formula  symmetry  system  method  remark  result
anatase TiO2  I41/amd  Mg on Ti's site, net spin 1 μB at charge +1 and 0 μB at charge 0  r2SCAN + one-dimensional multiphonon theory with HSE06 coupling  the same atoms are lower as another defect; other routes probably dominate; such values missed their lab check badly, and real capture can be far faster  direct multiphonon capture cross-section at 300 K (electron capture at charge +1) 1e-21 cm²
N-on-O substitutional defect near the amorphous HfO$_2$/amorphous In$_3$GaZn$_2$O$_8$ heterointerface  -  distance to interface 1 = 2.6 Å, in a-In$_3$GaZn$_2$O$_8$, nearest neighbors 3 × In, 1 × Zn  HSE  one site in one model; the glass itself may hold the carrier; includes a wider rearrangement of the stack; not converged with the cell's size; its depth differs with its charge; this method missed its lab check; includes rebonding  mass-weighted displacement ΔQ between the charge states (+4/-1) 29.7 amu^½ Å
clean TiN(100)  -  surface Ti atom (bonded to 5 N, and to Cl of the adsorbate; level with the adsorbate-free surface's top heavy atom; one of 2 alike) beside the adsorbed product of the step TiCl4 → TiCl3* + Cl*, surface concentration Γ = 0.86 nm⁻²  PBEsol ΔSCF on r2SCAN+rVV10 geometries  its lab check passed, but had no case like this; not fully relaxed in its magnetic state; the product may have lower forms  core-level Ti 2p3/2 binding-energy shift (relative to the substrate's own line) 0.10 eV
the gas-phase silylation ZnCl2 + Si2Cl6 → Zn(SiCl3)Cl + SiCl4  -  -  transition-state theory with Eckart tunneling on PW6B95-D3(BJ)//ωB97X-D3(BJ)  not checked against measurements  log10 of the rate constant in cm³ molecule⁻¹ s⁻¹ (100 °C, high-pressure limit) -32.9; log10 of the rate constant in cm³ molecule⁻¹ s⁻¹ (200 °C, high-pressure limit) -28.9; log10 of the rate constant in cm³ molecule⁻¹ s⁻¹ (300 °C, high-pressure limit) -26.3; log10 of the rate constant in cm³ molecule⁻¹ s⁻¹ (400 °C, high-pressure limit) -24.4
aqueous Si–Si hydrolysis of the silicon model cluster SiH(SiH$_3$)$_2$–SiH$_3$  -  6 additional explicit water molecules, pure water, associative mechanism  B3LYP-D4/C-PCM  this method missed its lab check  Gibbs energy rise at 25 °C (between the two points that set ωB97M-V's barrier) 148.1 kJ/mol
rhodium silicide  No. 62  Br hopping between interstitial positions, Br on the Si site with that atom kicked out in the ground state, along the fastest diffusion direction, [010]  RPBE + harmonic transition-state theory on rescaled r2SCAN geometries and vibrations  not checked against measurements; the lowest interstitial has a host atom off its site, which may take a high barrier to reach; the small cell strains the interstitial, raising its energy; the small cell strains the saddle, raising its energy; a lower path may have been missed; most of the impurity would be trapped at vacancies, so a measured diffusivity would be lower  log10 of the diffusivity in m²/s (100 °C) -31.1; log10 of the diffusivity in m²/s (400 °C) -20.4; log10 of the diffusivity in m²/s (800 °C) -15.4; activation energy of diffusion (Arrhenius slope at 400 °C) 1.78 eV; log10 of the diffusion prefactor D0 in m²/s (400 °C) -7.0
β-gallia  No. 12  Hf–vacancy defect pair (HfGa–VGa), Ga sites: CN = 4 to O, d$_{avg}$ = 1.84 Å, and CN = 4 to O, d$_{avg}$ = 1.84 Å, M = 1 μB (q = -1), 0 μB (q = -2), metastable at q = -1  HSE06 + one-dimensional multiphonon theory  it has rearranged away from the named sites; one charge is never the lowest (negative U); the carrier changes its orbital on the way; such values missed their lab check badly, and real capture can be far faster  direct multiphonon capture cross-section at 300 K (electron capture at charge -1) 6.6e-21 cm²; direct multiphonon capture cross-section at 150 K (electron capture at charge -1) 2.4e-22 cm²; direct multiphonon capture cross-section at 450 K (electron capture at charge -1) 6.6e-20 cm²; direct multiphonon capture coefficient at 300 K (electron capture at charge -1) 1.5e-13 cm³/s; activation energy of the capture cross-section near 300 K (electron capture at charge -1) 0.14 eV
ruthenium aluminide  No. 221  Ru randomly substituted for Al, 12% Al-site defects, equivalent to 6.1 in every 100 lattice sites, spins initialized ferromagnetically  LDA on PBEsol geometries  -  mean size of an atom's magnetic moment 0.05 μB; largest size of an atom's magnetic moment 1.19 μB
Ti$_2$AlN  No. 194  Sb hopping between interstitial positions  optB86b-vdW on r2SCAN geometries  not checked against measurements  migration barrier (within the (001) plane) 1.38 eV; upper bound on the migration barrier (in all three dimensions) 9.06 eV; solution energy at the highest saddle (against bulk Sb) 3.51 eV; energy of the true interstitial above the lowest form, where it takes a host atom's site 1.32 eV; migration barrier as a true interstitial, never resting on a host atom's site 11.03 eV
the aqueous cleavage of the Si-N bond of SiCl(OH)2-NHSiH3 (a cluster model of nitride with leftover Cl) by F⁻  -  3 further explicit waters, etchant at 1 mol/L, associative path  ωB97M-V/C-PCM//B3LYP-D4  this method missed its lab check  Gibbs energy of the first intermediate relative to the separated reactants (adduct, 25 °C) -26.5 kJ/mol; Gibbs energy of the second transition state relative to the separated reactants (H transfer, 25 °C) 53.3 kJ/mol; Gibbs energy of the second intermediate relative to the separated reactants (adduct, 25 °C) 43.5 kJ/mol; Gibbs energy of the third transition state relative to the separated reactants (Si-N breaks, 25 °C) 51.1 kJ/mol
amorphous Ta3N5  -  reaction Ta-N + H2S → Ta-SH + H-N of one molecule with one Ta-N bond, lowest found in a search over such bonds  r2SCAN+rVV10  this method missed its lab check on reaction energies; a learned potential made the glass; the search is unsure in glasses with a metal; the attacked bond doesn't fully break  reaction energy (from the free gas and the empty glass, negative if favourable) -0.40 eV
clean monoclinic HfO$_2$(-111) surface  -  band of the symmetric C-H stretch of CH3 bonded to N (the higher in wavenumber of 2 such; 2 modes per cell) at the reacting site after the step SiMe2(NMe2)2 → SiMe2(NMe2)* + NMe2*, A$_{cell}$ = 1.3 nm²  r2SCAN+rVV10  not checked against measurements; the product may have lower forms  infrared intensity (per cell, field normal to the surface) 31 km/mol
clean β-Si$_3$N$_4$(10-10) surface  -  surface N atom (bonded to 4 Si; 1.9 Å below the adsorbate-free surface's top heavy atom; one of 3 alike) beside intact adsorbed HNMe2, surface concentration Γ = 0.76 nm⁻²  r2SCAN on r2SCAN+rVV10 geometries  a bond of the surface opens  Bader charge of N (ground state) -2.30 e; Bader charge of N (with the core hole, counting its charge) -1.75 e; range of the initial-state N 1s shifts over the like atoms (highest less lowest) 0.06 eV
θ-TaN(0001), with a full layer of NH in the places of the next N  -  O atom (in ClMoO2; bonded to Mo; accepting 2 H bonds from N; one of 2 alike) of the adsorbed product of the step N-H* + MoO2Cl2 → N-MoO2Cl* + HCl, coverage 1.12 per nm²  PBEsol ΔSCF on r2SCAN+rVV10 geometries  its lab check passed, but had no case like this; an idealized termination; the program warned about the relaxation's electronic state; the slab is probably too thin, so it may be 0.4 eV off; the product may have lower forms  core-level O 1s binding energy (from the Fermi level, calibrated to one measured line) 530.04 eV
porous methylated silica glass (SiCOH) containing two CH3 groups per three Si (modeled by Si$_{27}$C$_{18}$O$_{45}$H$_{54}$)  -  reaction Si-CH3 + H2S → Si-SH + CH4 of one molecule with one Si-CH3 bond, at one 1.84 Å bond picked for a low product, with the attacked Si bonded to 3 O and 1 C, and the leaving C to 3 H and 1 Si at angles of 109°, 111° and 113° to the bond, with the molecule beside it, before it reacts  r2SCAN+rVV10  the glass is a bond-switching model  Bader charge of the attacked Si 3.15 e; Bader charge of the leaving C -0.72 e; Bader charge of the molecule's S 0.01 e; Bader charge of the transferred H -0.01 e
Ga$_7$AlAs$_8$  No. 216  Mo substitutional on Al (MoAl), ordered phase of the alloy  HSE  -  distance from the Mo atom to its nearest neighbour, As (charge +1) 2.46 Å; displacement of the Mo atom from the lattice site (charge +1) 0.06 Å; distance from the Mo atom to its nearest neighbour, As (charge 0) 2.48 Å; displacement of the Mo atom from the lattice site (charge 0) 0.07 Å; distance from the Mo atom to its nearest neighbour, As (charge -1) 2.43 Å; displacement of the Mo atom from the lattice site (charge -1) 0.03 Å